{"compound": "Mg₂PtO₄", "space_group": "Imma", "system": "plane: (1 0 0), donors: 5, acceptors: 5, bias: 0.3", "method": "r2SCAN with spin-orbit coupling", "computed E_g^dir − E_g [eV]": 0.03, "DOS effective mass of electrons in the n region [m_e]": 2.16}
{"compound": "CuCdGaS₃", "space_group": "Cc", "system": "donors: 5, acceptors: 5, bias: 0.3", "method": "HSE06 with spin-orbit coupling", "computed E_g^dir − E_g [eV]": 0.00, "DOS effective mass of electrons in the n region [m_e]": 0.20}
{"compound": "CsAg₅S₃", "space_group": "Pmma", "system": "plane: (0 1 0), donors: 10, acceptors: 10, bias: 0.3, permittivity: 22.4", "method": "HSE06 with spin-orbit coupling", "computed E_g^dir − E_g [eV]": 0.04, "DOS effective mass of electrons in the n region [m_e]": 0.38}